Relaxed structures from a DFT study of C on O's site in MgO (Fm-3m)

They can include metastable forms and reference structures, such as a clean host or a free molecule. Learned potentials proposed many of the starting structures, and made any amorphous part.

A periodic cell (CMg80O79, charge +4), relaxed in HSE06:
160
Lattice="4.2038 8.4076 -8.4076 8.4076 8.4076 4.2038 8.4076 -8.4076 4.2038" pbc="T T T"
O 6.55 10.29 -6.521
Mg 8.393 6.189 -6.312
Mg 4.161 6.256 -6.308
O 6.31 6.295 -6.338
Mg 6.121 8.215 -6.086
Mg 8.61 10.715 -6.101
O 8.383 2.1 -4.189
Mg 10.456 2.111 -4.213
O 12.606 2.066 -4.197
O 2.108 4.199 -4.201
Mg 4.2 4.197 -4.212
O 6.292 4.191 -4.189
Mg 8.391 4.186 -4.193
O 10.492 4.208 -4.209
Mg 12.557 4.26 -4.207
O 4.216 6.303 -4.207
O 8.379 6.345 -4.248
Mg 10.485 6.317 -4.214
O 6.309 8.407 -4.167
O 10.455 8.419 -4.25
O 8.403 10.51 -4.169
Mg 10.555 10.51 -4.156
O 10.51 12.613 -4.209
Mg 12.608 12.581 -4.202
Mg 6.299 6.25 -4.141
Mg 8.395 8.416 -4.087
Mg 4.192 2.088 -2.203
O 8.4 -0.001 -2.095
Mg 10.467 -0.012 -2.093
O 12.61 0.001 -2.139
O 2.109 2.064 -2.1
Mg 8.407 2.102 -2.101
O 10.493 2.097 -2.111
Mg 12.504 2.09 -2.115
Mg 6.293 4.184 -2.077
O 8.391 4.201 -2.096
Mg 10.49 4.205 -2.108
O 12.654 4.155 -2.127
O 16.814 4.24 -2.098
Mg 14.722 4.323 -2.106
O 6.299 6.287 -2.08
Mg 8.401 6.292 -2.085
O 10.501 6.295 -2.121
Mg 12.6 6.317 -2.115
O 14.706 6.327 -2.104
Mg 16.819 6.346 -2.087
O 8.4 8.4 -2.082
Mg 10.509 8.4 -2.107
O 12.597 8.402 -2.119
Mg 14.711 8.413 -2.107
O 16.808 8.41 -2.095
Mg 8.412 10.518 -2.065
O 10.506 10.507 -2.104
Mg 12.615 10.498 -2.105
O 14.705 10.496 -2.096
Mg 16.802 10.494 -2.1
Mg 10.505 12.608 -2.098
O 12.61 12.606 -2.109
Mg 14.7 12.556 -2.088
O 16.803 12.587 -2.1
O 6.251 2.08 -2.044
O 4.185 4.154 -2.049
Mg 4.416 -0.192 -0.181
Mg 1.915 2.321 -0.181
O 12.662 2.08 -0.054
Mg 6.355 -2.153 0.004
O 8.412 -2.109 0.009
Mg 10.51 -2.104 -0.003
O 6.334 0.001 0.012
Mg 8.443 -0.011 -0.002
O 10.519 -0.002 -0.009
Mg 6.421 2.096 0.02
O 8.429 2.102 0.005
Mg 10.508 2.099 -0.001
O 6.265 4.16 0.025
Mg 8.424 4.207 0.003
O 10.524 4.2 -0.008
Mg 12.62 4.184 -0.02
O 14.723 4.16 -0.041
Mg 4.2 4.322 0.018
Mg 6.313 6.315 0.013
O 8.414 6.299 0.015
Mg 10.51 6.284 -0.033
O 12.608 6.291 -0.014
Mg 14.708 6.315 -0.001
O 16.799 6.307 0.01
Mg 18.889 6.298 0.004
Mg 8.396 8.399 -0.015
O 10.51 8.397 -0.04
Mg 12.621 8.392 -0.048
O 14.699 8.407 0.007
Mg 16.798 8.409 -0.002
O 18.873 8.405 0.003
Mg 20.839 8.399 -0.005
Mg 10.503 10.517 -0.039
O 12.602 10.499 -0.012
Mg 14.71 10.5 -0.008
Mg 12.568 -0.006 0.054
Mg 14.723 2.095 0.119
Mg 16.813 4.251 0.053
O 3.984 1.882 0.25
C 3.12 1.018 1.023
O 3.984 0.245 1.889
Mg 10.507 8.396 1.924
Mg 6.297 -4.221 2.104
O 8.409 -4.211 2.117
Mg 10.508 -4.151 2.06
O 6.253 -2.06 2.087
Mg 8.419 -2.1 2.101
O 10.518 -2.099 2.098
Mg 12.61 -2.092 2.112
Mg 6.419 0.01 2.101
O 8.428 0 2.099
Mg 10.514 0.001 2.109
O 12.615 -0.001 2.108
Mg 14.7 -0.014 2.148
O 6.34 2.103 2.105
Mg 8.45 2.108 2.115
O 10.527 2.095 2.088
Mg 12.609 2.091 2.118
O 14.715 2.097 2.127
O 8.428 4.214 2.108
Mg 10.519 4.171 2.084
O 12.615 4.189 2.092
Mg 14.712 4.199 2.118
O 16.807 4.206 2.113
Mg 6.36 4.255 2.11
O 6.321 6.318 2.115
Mg 8.423 6.312 2.108
O 10.525 6.347 2.149
Mg 12.608 6.252 2.054
O 14.694 6.305 2.111
Mg 16.813 6.304 2.111
O 18.915 6.303 2.096
O 12.573 8.407 2.102
Mg 14.758 8.401 2.062
O 8.464 8.414 2.156
O 10.513 -4.169 4.211
O 8.388 -2.092 4.194
Mg 10.499 -2.059 4.195
O 12.613 -2.081 4.213
Mg 8.419 0 4.207
O 10.507 0.001 4.201
Mg 12.606 0.005 4.212
O 14.724 -0.005 4.224
O 8.409 2.092 4.203
Mg 10.514 2.079 4.207
O 12.615 2.089 4.208
Mg 14.706 2.093 4.212
O 16.82 2.094 4.215
Mg 12.622 4.148 4.198
O 10.512 4.154 4.201
O 14.71 4.2 4.217
Mg 16.818 4.199 4.207
Mg 10.505 6.117 4.198
O 12.574 6.295 4.212
O 8.46 6.351 4.214
Mg 14.683 0 6.297
O 14.71 2.092 6.316
Mg 16.77 2.097 6.268

A periodic cell (CMg80O79, charge +2, net moment 2 μB), relaxed in HSE06:
160
Lattice="4.2038 8.4076 -8.4076 8.4076 8.4076 4.2038 8.4076 -8.4076 4.2038" pbc="T T T"
C 6.981 9.326 -6.936
Mg 4.089 6.186 -6.32
O 6.291 6.179 -6.302
Mg 8.386 6.194 -6.315
O 8.158 8.71 -6.347
Mg 5.931 7.983 -5.986
O 8.413 2.09 -4.21
Mg 10.497 2.091 -4.215
Mg 4.197 4.183 -4.207
O 6.31 4.174 -4.196
Mg 8.414 4.173 -4.205
O 10.516 4.196 -4.214
O 4.21 6.306 -4.225
O 8.385 6.333 -4.247
Mg 10.499 6.309 -4.216
O 10.469 8.414 -4.248
O 8.428 10.528 -4.185
Mg 10.532 10.513 -4.179
O 10.511 12.61 -4.208
O 12.608 14.699 -4.192
Mg 6.309 6.201 -4.11
O 6.275 8.376 -4.138
Mg 8.385 8.435 -4.142
O 8.397 -0.007 -2.098
Mg 10.465 -0.018 -2.101
O 12.516 -0.032 -2.09
O 2.111 2.096 -2.129
Mg 4.233 2.121 -2.141
O 6.324 2.095 -2.116
Mg 8.411 2.098 -2.113
O 10.504 2.094 -2.115
Mg 12.543 2.083 -2.108
O 4.206 4.217 -2.124
Mg 6.317 4.185 -2.092
O 8.416 4.206 -2.118
Mg 10.51 4.2 -2.116
O 12.652 4.163 -2.116
Mg 14.739 4.287 -2.109
O 6.31 6.289 -2.088
Mg 8.415 6.3 -2.096
O 10.51 6.298 -2.125
Mg 12.609 6.308 -2.114
O 14.713 6.316 -2.111
O 8.402 8.403 -2.102
Mg 10.507 8.401 -2.107
O 12.601 8.4 -2.118
Mg 14.713 8.405 -2.108
Mg 8.411 10.514 -2.083
O 10.506 10.498 -2.103
Mg 12.609 10.491 -2.103
O 14.712 10.492 -2.105
Mg 14.7 12.546 -2.099
Mg 10.482 12.586 -2.101
O 12.592 12.575 -2.106
O 14.943 2.071 -2.045
Mg 4.249 0.051 -0.091
Mg 2.139 2.195 -0.143
O 4.286 2.186 -0.061
Mg 6.296 -2.097 0.004
O 8.39 -2.1 0.011
Mg 10.487 -2.11 0.002
O 6.287 0.014 0.026
Mg 8.411 0 -0.004
O 10.489 -0.005 0.007
Mg 6.343 2.128 -0.026
O 8.415 2.102 -0.008
Mg 10.499 2.102 -0.007
O 12.639 2.081 -0.03
Mg 4.238 4.243 -0.029
O 6.333 4.219 0.001
Mg 8.424 4.209 -0.012
O 10.525 4.19 -0.022
Mg 12.622 4.196 -0.011
O 14.72 4.186 -0.022
Mg 16.818 4.231 0.027
Mg 6.318 6.309 0
O 8.421 6.305 -0.008
Mg 10.517 6.287 -0.024
O 12.614 6.296 -0.015
Mg 14.709 6.312 -0.001
O 16.806 6.308 0.003
Mg 18.895 6.299 -0.008
Mg 8.401 8.402 -0.014
O 10.51 8.397 -0.025
Mg 12.616 8.402 -0.023
O 14.71 8.401 -0.006
Mg 16.809 8.402 -0.007
O 18.908 8.401 -0.003
Mg 20.953 8.385 -0.02
Mg 10.511 10.507 -0.017
O 12.612 10.501 -0.009
Mg 14.72 10.493 -0.006
Mg 12.523 0 0.084
Mg 14.734 2.1 0.077
Mg 10.498 8.378 2.002
Mg 6.31 -4.221 2.1
O 8.406 -4.207 2.108
Mg 10.512 -4.181 2.071
O 6.253 -2.058 2.098
Mg 8.409 -2.107 2.101
O 10.508 -2.104 2.096
Mg 12.606 -2.106 2.107
Mg 6.408 0.024 2.096
O 8.42 -0.001 2.102
Mg 10.496 -0.003 2.116
O 12.597 -0.005 2.115
Mg 14.7 -0.015 2.135
O 6.354 2.114 2.103
Mg 8.435 2.113 2.097
O 10.52 2.097 2.089
Mg 12.611 2.1 2.114
O 14.712 2.098 2.113
O 8.427 4.207 2.098
Mg 10.519 4.186 2.08
O 12.618 4.2 2.1
Mg 14.708 4.208 2.112
O 16.8 4.203 2.11
Mg 6.363 4.257 2.097
O 6.321 6.317 2.102
Mg 8.42 6.307 2.09
O 10.517 6.281 2.078
Mg 12.606 6.301 2.088
O 14.697 6.308 2.109
Mg 16.797 6.301 2.109
O 18.883 6.283 2.102
O 8.407 8.404 2.09
O 12.606 8.413 2.089
Mg 14.725 8.408 2.083
Mg 4.406 2.311 2.15
O 8.475 -6.344 4.228
Mg 8.41 -4.2 4.2
O 10.524 -4.202 4.206
O 8.4 -2.104 4.193
Mg 10.512 -2.09 4.194
O 12.615 -2.097 4.198
Mg 8.416 -0.003 4.207
O 10.507 -0.004 4.201
Mg 12.608 -0.003 4.206
O 14.713 -0.004 4.202
O 8.41 2.09 4.2
Mg 10.513 2.086 4.201
O 12.615 2.093 4.204
Mg 14.714 2.096 4.208
O 16.815 2.1 4.203
Mg 8.406 4.174 4.195
O 10.514 4.176 4.195
Mg 12.613 4.173 4.197
O 14.701 4.211 4.213
Mg 16.805 4.203 4.206
O 18.911 4.202 4.198
Mg 10.496 6.211 4.168
O 12.577 6.356 4.236
O 12.639 -4.147 6.305
Mg 12.623 -2.078 6.301
O 12.613 -0.003 6.302
Mg 14.708 -0.003 6.293
Mg 12.615 2.082 6.302
O 14.727 2.094 6.312
Mg 16.814 2.091 6.289
O 12.614 4.174 6.303

A periodic cell (CMg80O79, charge +3, net moment 1 μB), relaxed in HSE06:
160
Lattice="4.2038 8.4076 -8.4076 8.4076 8.4076 4.2038 8.4076 -8.4076 4.2038" pbc="T T T"
Mg 4.212 6.296 -6.295
O 6.326 6.305 -6.309
Mg 6.29 8.398 -6.297
Mg 8.377 10.504 -6.25
O 8.378 2.086 -4.168
Mg 10.525 2.093 -4.207
O 12.604 2.098 -4.198
Mg 4.212 4.201 -4.196
O 6.312 4.168 -4.167
Mg 8.404 4.201 -4.2
O 10.498 4.196 -4.196
Mg 12.603 4.2 -4.204
O 4.215 6.295 -4.195
Mg 6.313 6.314 -4.21
O 8.414 6.303 -4.202
Mg 10.505 6.28 -4.169
O 6.321 8.4 -4.215
Mg 8.396 8.4 -4.158
Mg 12.617 8.398 -4.167
O 8.408 10.492 -4.184
O 12.613 10.499 -4.186
O 10.508 12.621 -4.163
Mg 12.618 12.61 -4.178
O 12.609 14.707 -4.19
O 10.507 8.391 -4.137
Mg 10.509 10.521 -4.133
O 8.353 -0.007 -2.091
Mg 10.552 -0.019 -2.105
O 12.619 -0.011 -2.098
O 2.078 2.09 -2.091
Mg 4.055 2.115 -2.113
Mg 8.554 2.115 -2.111
O 10.529 2.09 -2.086
Mg 12.618 2.093 -2.096
O 14.723 2.083 -2.111
O 4.231 4.174 -2.088
O 8.38 4.172 -2.085
Mg 10.529 4.208 -2.093
O 12.614 4.194 -2.102
Mg 14.71 4.175 -2.119
Mg 6.308 4.343 -2.094
O 6.31 6.332 -2.101
Mg 8.418 6.32 -2.088
O 10.509 6.287 -2.084
Mg 12.606 6.29 -2.108
O 14.712 6.276 -2.129
O 8.411 8.4 -2.084
Mg 10.507 8.395 -2.077
O 12.612 8.397 -2.096
Mg 14.714 8.383 -2.141
Mg 8.405 10.49 -2.083
O 10.52 10.504 -2.073
Mg 12.609 10.504 -2.103
O 14.716 10.505 -2.125
Mg 10.519 12.603 -2.078
O 12.623 12.604 -2.082
Mg 14.72 12.616 -2.108
O 6.306 2.052 -2.05
C 6.304 1.162 -1.164
Mg 14.713 6.187 -0.107
O 14.714 8.387 -0.083
Mg 14.716 10.5 -0.134
O 10.507 -4.207 0.019
Mg 6.302 -2.328 0.009
O 8.338 -2.052 -0.009
Mg 10.532 -2.116 0.008
O 2.084 -0.001 -0.006
Mg 4.062 0.01 -0.016
Mg 8.548 0.011 -0.012
O 10.527 0.001 -0.002
Mg 12.627 -0.007 0.005
Mg 2.057 2.109 0.012
O 4.256 2.095 0.002
O 8.355 2.097 0.007
Mg 10.551 2.11 0.023
O 12.618 2.091 0.004
Mg 14.71 2.081 0.008
Mg 4.175 4.246 0.004
Mg 8.436 4.246 0.012
O 10.507 4.191 0.009
Mg 12.611 4.179 0.002
O 14.717 4.165 -0.013
Mg 16.815 4.182 0.022
O 6.306 4.291 0.017
Mg 6.306 6.347 0.021
O 8.415 6.308 0.012
Mg 10.514 6.297 0.008
O 12.632 6.292 0.012
O 16.793 6.297 0.015
Mg 18.918 6.317 0.031
Mg 8.403 8.401 0.009
O 10.52 8.399 0.017
Mg 12.587 8.394 -0.037
Mg 16.84 8.397 -0.038
O 18.907 8.406 0.022
Mg 21.011 8.4 0.004
Mg 10.492 10.499 -0.003
O 12.643 10.494 0.038
Mg 6.305 2.437 0.385
Mg 14.712 8.016 1.77
O 4.272 0.008 2.045
O 8.335 0.009 2.046
Mg 6.3 -4.244 2.125
O 8.391 -4.202 2.098
Mg 10.483 -4.193 2.104
Mg 4.212 -2.105 2.1
O 6.3 -2.063 2.059
Mg 8.392 -2.102 2.098
O 10.494 -2.101 2.09
Mg 12.606 -2.085 2.103
Mg 10.526 -0.007 2.113
O 12.609 -0.006 2.1
Mg 14.713 0 2.111
O 10.497 2.087 2.103
Mg 12.613 2.082 2.11
O 14.713 2.078 2.105
Mg 14.711 4.128 2.091
O 4.223 4.19 2.105
O 8.388 4.194 2.113
Mg 10.504 4.191 2.113
O 12.604 4.178 2.112
O 16.819 4.181 2.123
Mg 12.579 6.241 2.104
O 14.711 6.179 2.126
Mg 16.845 6.244 2.11
O 6.3 6.325 2.132
Mg 8.407 6.31 2.116
O 10.514 6.298 2.115
O 18.911 6.305 2.126
O 8.401 8.398 2.112
Mg 10.467 8.384 2.09
O 12.663 8.398 2.109
O 6.305 2.08 2.222
Mg 8.436 2.1 2.16
Mg 6.305 4.309 2.22
Mg 6.302 -0.01 2.32
O 10.51 -4.217 4.193
O 8.392 -2.103 4.193
Mg 10.497 -2.108 4.194
O 12.602 -2.099 4.199
O 10.491 -0.012 4.189
Mg 12.61 -0.006 4.202
O 14.711 -0.005 4.214
Mg 10.512 2.092 4.208
O 12.603 2.082 4.206
Mg 14.711 2.067 4.212
O 16.817 2.083 4.218
O 14.708 4.13 4.22
O 10.517 4.207 4.206
Mg 12.597 4.153 4.208
Mg 16.822 4.154 4.214
Mg 10.49 6.29 4.21
O 12.676 6.354 4.192
Mg 12.609 -2.1 6.299
O 12.607 -0.007 6.302
Mg 14.714 -0.003 6.312
Mg 12.619 2.088 6.291
O 14.704 2.085 6.325
Mg 16.8 2.088 6.311
O 12.614 4.2 6.306

A periodic cell (CMg80O79, charge +1, net moment 3 μB), relaxed in HSE06:
160
Lattice="4.2038 8.4076 -8.4076 8.4076 8.4076 4.2038 8.4076 -8.4076 4.2038" pbc="T T T"
Mg 4.206 6.309 -6.31
O 6.303 6.316 -6.317
Mg 6.289 8.414 -6.302
O 8.39 8.416 -6.298
Mg 8.381 10.516 -6.288
O 8.395 2.101 -4.202
Mg 10.516 2.108 -4.211
Mg 4.208 4.206 -4.208
O 6.307 4.222 -4.222
Mg 8.405 4.208 -4.209
O 10.503 4.201 -4.203
O 4.207 6.31 -4.207
Mg 6.305 6.328 -4.224
O 8.405 6.311 -4.207
Mg 10.505 6.296 -4.2
O 6.299 8.417 -4.21
Mg 8.393 8.415 -4.198
O 10.506 8.412 -4.19
O 8.404 10.516 -4.203
Mg 10.507 10.527 -4.185
O 10.51 12.63 -4.192
O 8.428 -0.021 -2.146
Mg 10.529 -0.004 -2.121
O 12.61 0.005 -2.109
O 2.099 2.103 -2.107
Mg 4.149 2.089 -2.091
Mg 8.462 2.089 -2.089
O 10.511 2.104 -2.103
Mg 12.609 2.107 -2.107
O 14.704 2.106 -2.108
O 4.218 4.202 -2.104
O 8.394 4.203 -2.103
Mg 10.514 4.21 -2.109
O 12.608 4.207 -2.112
Mg 14.707 4.198 -2.122
Mg 6.306 4.313 -2.134
O 6.305 6.335 -2.114
Mg 8.413 6.327 -2.11
O 10.506 6.308 -2.109
Mg 12.605 6.306 -2.12
O 14.712 6.3 -2.127
O 8.405 8.417 -2.109
Mg 10.503 8.413 -2.111
O 12.608 8.412 -2.117
Mg 14.715 8.405 -2.14
Mg 8.406 10.513 -2.106
O 10.513 10.516 -2.104
Mg 12.607 10.517 -2.121
O 14.715 10.519 -2.13
Mg 10.516 12.615 -2.102
O 12.616 12.614 -2.105
Mg 14.714 12.631 -2.123
O 6.306 0.9 -0.902
Mg 14.713 6.24 -0.077
O 14.715 8.406 -0.083
Mg 14.715 10.54 -0.108
Mg 6.305 -2.209 0.01
O 8.424 -2.115 -0.009
Mg 10.526 -2.113 -0.003
O 2.082 0.008 -0.012
Mg 4.087 -0.003 0
C 6.305 -0.022 0.019
Mg 8.523 -0.004 0.002
O 10.528 0.007 -0.006
Mg 12.613 0.008 -0.005
Mg 2.081 2.122 0
O 4.183 2.146 0.017
O 8.426 2.147 0.019
Mg 10.527 2.124 0.006
O 12.609 2.108 -0.006
Mg 14.706 2.104 -0.006
Mg 4.172 4.242 -0.006
Mg 8.438 4.243 -0.003
O 10.516 4.218 -0.008
Mg 12.608 4.203 -0.011
O 14.713 4.191 -0.021
Mg 16.815 4.204 -0.001
O 6.305 4.287 -0.002
Mg 6.307 6.346 -0.001
O 8.411 6.322 -0.009
Mg 10.511 6.313 -0.013
O 12.618 6.306 -0.019
O 16.81 6.307 -0.014
Mg 18.922 6.322 0.005
Mg 8.407 8.418 -0.012
O 10.504 8.414 -0.019
Mg 12.582 8.409 -0.041
Mg 16.847 8.411 -0.038
O 18.926 8.417 -0.012
Mg 10.505 10.514 -0.011
O 12.627 10.508 0
O 10.52 12.608 -0.002
Mg 6.305 2.385 0.226
Mg 14.714 8.178 1.818
Mg 6.304 -4.212 2.109
O 8.405 -4.202 2.095
Mg 10.502 -4.196 2.094
Mg 4.201 -2.098 2.096
O 6.303 -2.11 2.107
Mg 8.407 -2.1 2.096
O 10.513 -2.098 2.094
Mg 12.606 -2.08 2.094
O 8.422 0.008 2.11
Mg 10.522 0.006 2.11
O 12.61 0.009 2.096
Mg 14.71 0.015 2.094
Mg 8.43 2.11 2.121
O 10.514 2.109 2.101
Mg 12.611 2.107 2.097
O 14.712 2.105 2.094
O 8.399 4.219 2.101
Mg 10.507 4.21 2.097
O 12.608 4.202 2.092
Mg 14.712 4.18 2.084
O 16.819 4.201 2.097
O 14.713 6.247 2.065
O 6.306 6.329 2.105
Mg 8.41 6.32 2.097
O 10.502 6.307 2.091
Mg 12.586 6.284 2.091
Mg 16.841 6.284 2.096
O 18.926 6.307 2.1
O 8.408 8.415 2.091
Mg 10.491 8.403 2.075
O 12.592 8.387 2.055
Mg 6.303 -0.012 2.204
O 6.304 2.137 2.156
Mg 6.305 4.279 2.165
O 8.404 -6.298 4.198
Mg 8.402 -4.197 4.195
O 10.5 -4.192 4.191
O 8.402 -2.097 4.195
Mg 10.502 -2.095 4.19
O 12.608 -2.087 4.193
Mg 8.414 0.004 4.206
O 10.511 0.005 4.197
Mg 12.613 0.01 4.195
O 14.714 0.012 4.197
O 8.408 2.109 4.202
Mg 10.512 2.11 4.195
O 12.611 2.106 4.196
Mg 14.714 2.103 4.197
O 16.817 2.105 4.198
Mg 8.41 4.213 4.205
O 10.504 4.208 4.194
Mg 12.599 4.195 4.196
O 14.712 4.186 4.198
Mg 16.826 4.193 4.199
O 8.406 6.313 4.199
Mg 10.494 6.3 4.195
O 12.594 6.294 4.193
O 12.617 -4.191 6.302
Mg 12.612 -2.09 6.291
O 12.616 0.008 6.291
Mg 14.72 0.012 6.296
Mg 12.619 2.108 6.285
O 14.712 2.106 6.303
Mg 16.813 2.106 6.299
O 12.61 4.205 6.299
Mg 16.814 0.007 8.398

A periodic cell (CMg80O79, charge +2, net moment 2 μB), relaxed in HSE06:
160
Lattice="4.2038 8.4076 -8.4076 8.4076 8.4076 4.2038 8.4076 -8.4076 4.2038" pbc="T T T"
Mg 4.196 6.31 -6.298
O 6.297 6.304 -6.306
Mg 6.272 8.407 -6.328
C 10.93 8.407 -4.627
O 8.412 2.103 -4.211
Mg 10.514 2.093 -4.209
O 12.609 2.097 -4.2
Mg 4.2 4.219 -4.197
O 6.311 4.215 -4.205
Mg 8.404 4.19 -4.21
O 10.513 4.179 -4.205
Mg 12.626 4.171 -4.183
Mg 10.516 6.185 -4.208
O 4.19 6.32 -4.189
Mg 6.3 6.302 -4.21
O 8.438 6.328 -4.22
O 12.647 6.276 -4.163
O 6.299 8.407 -4.216
Mg 8.318 8.407 -4.24
O 8.438 10.486 -4.22
O 12.647 10.539 -4.163
Mg 10.516 10.63 -4.209
O 10.513 12.636 -4.205
Mg 12.626 12.644 -4.183
O 12.609 14.718 -4.2
Mg 12.912 8.407 -3.925
O 8.469 8.407 -2.163
O 8.414 0 -2.147
Mg 10.523 0 -2.124
O 12.598 0 -2.092
O 2.098 2.106 -2.105
Mg 4.197 2.116 -2.113
O 6.311 2.112 -2.111
Mg 8.409 2.113 -2.131
O 10.498 2.088 -2.087
Mg 12.604 2.097 -2.095
O 14.705 2.104 -2.102
O 4.196 4.222 -2.104
Mg 6.313 4.215 -2.112
O 8.419 4.199 -2.101
Mg 10.511 4.18 -2.089
O 12.607 4.188 -2.087
Mg 14.713 4.201 -2.098
O 6.328 6.312 -2.116
Mg 8.424 6.307 -2.113
O 10.524 6.324 -2.125
Mg 12.621 6.266 -2.071
O 14.723 6.313 -2.097
Mg 6.328 8.407 -2.11
Mg 8.424 10.508 -2.113
O 10.524 10.49 -2.125
Mg 12.621 10.548 -2.071
O 14.723 10.501 -2.097
Mg 10.511 12.634 -2.089
O 12.607 12.627 -2.087
Mg 14.713 12.614 -2.098
Mg 10.539 8.407 -2.007
O 12.64 8.407 -2.027
Mg 14.796 8.407 -2.021
Mg 8.399 0 -0.187
Mg 4.118 0 -0.087
O 6.314 0 -0.083
O 10.497 -4.187 0.009
Mg 6.295 -2.141 -0.037
Mg 10.493 -2.091 0.018
O 2.079 0 -0.017
Mg 12.629 0 -0.01
Mg 2.092 2.104 -0.007
O 4.199 2.094 -0.016
Mg 6.295 2.14 -0.037
Mg 10.493 2.09 0.018
O 12.598 2.088 0.015
Mg 14.708 2.105 -0.007
Mg 4.207 4.205 -0.009
O 6.314 4.212 -0.017
Mg 8.407 4.214 -0.002
O 10.497 4.187 0.009
Mg 12.608 4.188 0.007
O 14.719 4.193 -0.001
Mg 16.811 4.217 -0.006
Mg 6.322 6.309 -0.011
O 8.42 6.31 -0.013
Mg 10.51 6.294 0.011
O 12.61 6.291 0.005
Mg 14.717 6.293 0.002
O 16.82 6.304 -0.007
Mg 18.922 6.314 -0.006
Mg 8.413 8.407 0.002
O 10.513 8.407 0.009
Mg 12.621 8.407 0.025
O 14.725 8.407 0.011
Mg 16.838 8.407 -0.005
O 18.926 8.407 -0.004
Mg 10.51 10.52 0.011
O 12.61 10.524 0.005
Mg 14.717 10.522 0.002
O 8.388 -2.04 0.054
O 10.454 0 0.059
O 8.388 2.039 0.054
Mg 6.029 0 1.797
Mg 6.29 -4.236 2.081
O 8.4 -4.214 2.106
Mg 10.505 -4.209 2.104
Mg 4.175 -2.137 2.086
O 6.267 -2.131 2.062
Mg 12.644 -2.109 2.103
O 10.451 -2.037 2.123
O 4.13 0 2.065
Mg 10.699 0 2.116
O 12.664 0 2.1
O 10.451 2.037 2.123
Mg 4.175 2.137 2.086
O 6.267 2.131 2.062
Mg 12.644 2.109 2.103
O 14.735 2.095 2.088
Mg 6.29 4.235 2.081
O 8.4 4.213 2.106
Mg 10.505 4.209 2.104
O 12.603 4.185 2.099
Mg 14.721 4.192 2.092
O 16.826 4.208 2.102
O 6.311 6.31 2.091
Mg 8.407 6.312 2.1
O 10.506 6.301 2.098
Mg 12.605 6.291 2.09
O 14.719 6.295 2.092
Mg 16.816 6.294 2.073
O 18.905 6.319 2.117
O 8.407 8.407 2.094
Mg 10.49 8.407 2.087
O 12.602 8.407 2.084
Mg 14.698 8.407 2.06
Mg 8.354 -2.192 2.154
Mg 8.354 2.192 2.154
O 7.702 0 2.807
O 10.516 -4.209 4.2
Mg 10.544 -2.138 4.216
O 12.625 -2.102 4.194
O 10.59 0 4.199
Mg 12.665 0 4.222
O 14.739 0 4.188
Mg 10.544 2.138 4.216
O 12.625 2.101 4.194
Mg 14.73 2.098 4.193
O 16.827 2.097 4.191
O 10.516 4.209 4.2
Mg 12.614 4.202 4.195
O 14.721 4.195 4.187
Mg 16.815 4.193 4.202
Mg 10.499 6.303 4.197
O 12.607 6.313 4.188
Mg 8.403 8.407 4.194
O 12.606 -4.195 6.3
Mg 12.625 -2.105 6.304
O 12.636 0 6.309
Mg 14.729 0 6.303
Mg 12.625 2.104 6.304
O 14.718 2.097 6.295
Mg 16.814 2.095 6.304
O 12.606 4.195 6.3
